{"compound": "uncovered (111) face of copper", "system": "Ir atom (bonded to 5 C, and to 4 Cu of the surface) of intact adsorbed (1,3-cyclohexadiene)(methylcyclopentadienyl)iridium, adsorbed at an areal density of 0.67/nm²", "method": "r²SCAN ΔSCF on r²SCAN+rVV10 geometries", "remark": "its lab check passed, but had no case like this; partly dissociated, with a bond stretched by over 18%; its calibration, in a metal, may not carry over; less sure for a transition metal in a compound", "core-level Ir 4f7/2 binding energy (from the Fermi level, calibrated to one measured line) [eV]": 60.64}